Within r2SCAN+rVV10, the reaction O-H* + Si(nPr)(OMe)3 → O-Si(nPr)(OMe)2* + MeOH (Si(nPr)(OMe)3 = trimethoxy(propyl)silane) on methylated amorphous SiO$_2$ as a model for SiOCH, with 2.8 Si–CH$_3$ nm⁻² and 1.4 OH nm⁻² (slab cell with a surface area of 1.45 nm²) (remark: one patch of a glass that a learned potential made; the saddle covers only part of the step; the slab may have a lower form) is found to have a H-O distance at the transition state (a bond that the reaction forms) of 1.04 Å, a Si-O distance at the transition state (a bond that the reaction forms) of 2.11 Å, a O-H distance at the transition state (a bond that the reaction breaks) of 1.46 Å, a Si-O distance at the transition state (a bond that the reaction breaks) of 1.82 Å, a lower bound on the transition state's imaginary frequency of 209 cm-1 and a zero-point correction to the transition-state energy (relative to the separated reactants) of 0.06 eV.